Compound  Theory  Energy referenced to the starting point [eV]
Si: the Si(001) surface with 4 O added, structure a6654f  Ours   (PBEsol)  0.81